Calculated properties

compound; space group; method; remark; mixing energy relative to PbSn₃Te₄ and PbSn₃Se₄ in the Cmmm structure [meV per atom]
PbSn₃Te₃Se; No. 38; PET-OMAD-S (machine-learned potential); doubtful: the cell and its end members may not have kept one structure; 7.714
PbSn3Te2Se2; Cmmm; DFT-r2SCAN; doubtful: the cell and its end members may not have kept one structure; 41.10